First-principles data

formula & system & method & remark & result \\
\hline
α-AlF3(11-20) & reaction Al(Me2amd)* + F* + H(Me2amd)(g) → Al(Me2amd)2* + HF(g) (Me2amd = N,N'-dimethylacetamidinate) at a top Al atom (originally bonded to 5 F), 1.39 nm² cell & RPBE//r2SCAN+rVV10 & not checked against measurements & reaction energy of ligand uptake 1.11 eV \\
gaseous BF3(OH2) & name: aquatrifluoroboron & ωB97X-D3(BJ) & - & Hirshfeld partial charge on boron 0.29 e; minimum Hirshfeld atomic charge q(F) -0.20 e; maximum Hirshfeld atomic charge q_max(F) -0.19 e; Hirshfeld charge on the aqua ligand 0.30 e \\
amorphous InGaZnO4 & H atom (neighbours Zn at 1.66 Å (which has 3 O), In at 2.00 Å (4 O); nearest O at 2.69 and 2.78 Å) at an O vacancy holding one H (charge +1; as H on metal; the missing O was bonded to 3 In and 1 Zn; nearest metals Zn at 1.8 Å, In at 2.1 Å, In at 2.4 Å, In at 2.5 Å and Ga at 3.6 Å) & r2SCAN meta-GGA & such values missed their lab check, which had only other elements; a learned potential made the glass & ²H C_Q 0.071 MHz; ηQ 0.05 \\
Ruddlesden-Popper Sr3Ti2O7 with 1 La for Sr and 1 Na for Sr in 2 formula units & lowest arrangement found, stress-free, space group P1 & r2SCAN+rVV10 & not checked against measurements & effective coordination number of La 11.2; Δr_max(La) from the ideal site 0.07 Å; average bond length dav of Na 2.674 Å; shortest Na–ligand distance 2.480 Å; effective coordination number of Na 8.4; Δr_max(Na) from the ideal site 0.08 Å \\
free pair of neutral hydrogen and cobalt atoms & lowest electronic state found, relative to the separate atoms & scalar-relativistic PBE0 & not checked against measurements & two-body interaction energy at 0.05 Å separation 5398.7 eV; two-body interaction energy at 0.07 Å separation 3412.7 eV; two-body interaction energy at 0.1 Å separation 2018.2 eV; two-body interaction energy at 0.125 Å separation 1422.9 eV; two-body interaction energy at 0.15 Å separation 1054.1 eV; two-body interaction energy at 0.2 Å separation 628.1 eV \\
the gas-phase dissociative electron attachment e⁻ + BH2(SMe) → BH2 + SMe⁻ & - & B2GP-PLYP-D3(BJ)//ωB97X-D3(BJ) & not checked against measurements & reaction threshold energy from thermochemistry at 0 K 2.95 eV \\
perovskite-structured BaSnO3 & (110) film at -2% biaxial strain, space group Imma & DFT (PBEsol) & not checked against measurements; functionals give different space groups & lowest non-acoustic phonon frequency at the gamma point (20-atom cell, LO-TO splitting omitted) 76 cm-1; max. optical phonon freq. at Γ (20-atom cell, no NAC) 760 cm-1 \\
hydroxylated monoclinic ZrO2(-111), with 4.5 bridging OH per nm² & reaction [C4H8O]H* + Hf(NMe2)4 → [C4H8O]Hf(NMe2)3* + HNMe2 (Hf(NMe2)4 = tetrakis(dimethylamido)hafnium) at a full inhibitor layer of butanal (bound by butanal + H* → C4H9O*; 3.0 per nm²), less one molecule per cell,, 1.33 nm² cell & optB88-vdW//r2SCAN+rVV10 & not checked against measurements & reaction energy from the separated reactants to the adsorbed products -1.70 eV \\
amorphous SiO2 surface carrying 4.1 × 10¹⁴ OH/cm² & band of the Si-O stretch of O bonded to Hf and Si (mixed with the Si-O stretch of OH bonded to Si; motion of the slab's own bonds; the higher in wavenumber of 2 such; one mode per cell) at the reacting site after the step O-H* + O-Hf(C5H5)(NMe2)2* → (O)2Hf(C5H5)(NMe2)* + HNMe2 (earlier: HfCp(NMe2)3 binds at O-H and loses NMe2 as HNMe2), 1.5 nm² cell & rev-vdW-DF2 & such values missed their lab check in r2SCAN+rVV10; one small patch, and a learned potential made the glass; the product may have lower forms & harmonic normal-mode frequency 987 cm-1 \\
gas-phase dissociative ionization e⁻ + Ga(OEt)2 → Ga(OEt)⁺ + OEt + 2 e⁻ & - & r2SCAN-D4//ωB97X-D3(BJ) & not checked against measurements; a structure keeps a stray imaginary mode & reaction threshold energy from thermochemistry at 0 K 10.35 eV \\
free pair of neutral lithium and niobium atoms & lowest electronic state found, the interaction energy over the bare nuclei's repulsion & scalar-relativistic r2SCAN & not checked against measurements & Coulomb screening function at an internuclear distance of 0.8 Å 0.0307; Coulomb screening function at an internuclear distance of 0.9 Å 0.0223; Coulomb screening function at an internuclear distance of 1 Å 0.0161; Coulomb screening function at an internuclear distance of 1.1 Å 0.0115; Coulomb screening function at an internuclear distance of 1.2 Å 0.00836; Coulomb screening function at an internuclear distance of 1.3 Å 0.00618 \\
amorphous Si3N4 with 4.3×10¹⁴ cm⁻² NH2 and 4.3×10¹⁴ cm⁻² NH & reaction [C4H11O3Si]* + Mo(CO)6 → [C4H11O3Si]Mo(CO)5* + CO at a full inhibitor layer of butyltrihydroxysilane (bound by Si(nBu)(OH)3 + NH2* → SiC4H11O3* + NH3; 3.4 per nm²), less one molecule per cell,, 1.16 nm² cell & rev-vdW-DF2//r2SCAN+rVV10 & not checked against measurements; its edge-sharing tetrahedra may be unusually reactive; one patch of a glass that a learned potential made; the reference layer relaxed to a lower form; the slab has a lower form & reaction energy from the separated reactants to the adsorbed products 0.24 eV \\
SiO2 layer on Si(001) (model no. 3) & Si dangling bond (backed by three Si, a model of the Pb1 centre) near the interface, 1.0 Å into the Si from interface 1, total charge 0, reaction: Si-H → bare Si + H in a nearby bond & r2SCAN + transition-state theory with a kT/h prefactor & one path at one site in one model; the same calculation in HSE06 missed its lab check & base-10 logarithm of the zero-point-corrected forward rate in s⁻¹ at 125 °C -18.0; base-10 logarithm of the zero-point-corrected forward rate in s⁻¹ at 400 °C -5.2; log10 of the reverse-reaction rate per second with zero-point vibrational energy correction, 125 °C 6.7; log10 of the reverse-reaction rate per second with zero-point vibrational energy correction, 400 °C 9.5 \\
Σ9 (552)/(-1-12)[1-10] asymmetric tilt grain boundary in CsCl-type RuAl & - & r2SCAN meta-GGA & - & distance from the center of the largest interstitial hole to the nearest nucleus 2.15 Å \\
free pair of neutral potassium and ruthenium atoms & lowest electronic state found, relative to the separate atoms & scalar-relativistic PBE0 & not checked against measurements & two-body interaction energy at 1.2 Å separation 46.77 eV; two-body interaction energy at 1.3 Å separation 30.36 eV; two-body interaction energy at 1.4 Å separation 19.33 eV; two-body interaction energy at 1.5 Å separation 11.95 eV; two-body interaction energy at 1.6 Å separation 7.225 eV; two-body interaction energy at 1.8 Å separation 2.532 eV \\
bare (110) face of NiAl & F atom (bonded to C; one of 6 alike) of intact adsorbed hexafluoroacetylacetone (enol), coverage 1.08 per nm² & RPBE ΔSCF on r2SCAN+rVV10 geometries & its lab check passed, but had no case like this & Fermi-referenced F 1s XPS binding energy calibrated to a single measured peak 687.46 eV \\
one niobium atom on an unsupported, defect-free monolayer of 1H-MoSe2 & - & r2SCAN+rVV10 & this method missed its lab check & ΔETS for atom permeation, referenced to the gas-phase atom -1.51 eV; saddle-point energy for Nb permeation through the sheet, relative to bulk Nb 5.26 eV \\
Si(100)-(2×1), with one H on each dimer atom & etch step (*Si)2(*SiH)Si(CH3) + H2O(g) → (*Si)2Si(CH3)(OH) + *SiH2 (H2O breaking the Si-Si dimer bond), 1.18 nm² cell & RPBE//r2SCAN+rVV10 & not checked against measurements & ΔE_ads prior to reaction (< 0 when bound) 0.06 eV; energy change on forming the product from the separated reactants 0.01 eV \\
gas-phase dissociative ionization e⁻ + AlF3(SMe2) → AlF3 + Me2S⁺ + 2 e⁻ & - & CCSD(T)//ωB97X-D3(BJ) & not checked against measurements & reaction threshold energy from thermochemistry at 0 K 9.90 eV \\
one S atom on free-standing monolayer h-BN with a divacancy & where it lands & r2SCAN+rVV10 & bonds of the sheet break open & net spin magnetic moment μs 0.00 μB \\
the intermediate in the aqueous cleavage of the Ge-Si bond of Ge(SiH3)2F-SiH3 (a cluster model of SiGe) by HF & 3 further explicit waters, etchant at 1 mol/L, associative path; at this point: adduct & B3LYP-D4/C-PCM & - & distance between the central Ge and the leaving Si 2.394 Å \\
hydroxylated anatase TiO2(001), with 4.7 terminal OH per nm², after adsorbing 4.7 HCl per nm² & removal of one surface atom as TiCl4(g), 1.28 nm² cell & HSE06//r2SCAN+rVV10 & not checked against measurements; an upper bound & removal energy of the most easily removed site found, with surface species providing any ligands 3.32 eV \\
amorphous HfO2 with 6.7 OH per nm² & reaction O-H* + Hf(MeCp)2Me2 → O-Hf(MeCp)2Me* + CH4 (Hf(MeCp)2Me2 = dimethylbis(methylcyclopentadienyl)hafnium) at a full inhibitor layer of aniline (bound by aniline + OH* → C6H6N* + H2O; 4.2 per nm²), less one molecule per cell,, 1.19 nm² cell, gas at 10 Pa & transition-state theory on HSE06-D3(BJ)//r2SCAN+rVV10 & not checked against measurements; a surface atom is drawn up, over an unknown barrier; an unconfirmed saddle; one patch of a glass that a learned potential made; with estimated vibrations & log10 of net reaction events per site per second at 150 °C, disregarding competing reactions -19.5; log10 of net reaction events per site per second at 250 °C, disregarding competing reactions -16.4; log10 of net reaction events per site per second at 350 °C, disregarding competing reactions -14.3 \\
bond cleavage in isolated NbO(NH2)⁻ giving NbO + NH2⁻ & - & ωB97M-V//ωB97X-D3(BJ) & not checked against measurements; a ground state's spin is unsure & ΔE_diss(0 K) 3.98 eV \\